Calculated properties

At the MS1 level, CaScNi2As2 (P-3m1, no. 164) (remark: doubtful: it includes the strain energy of another functional's geometry) shows a ΔEf of -0.9 eV atom⁻¹.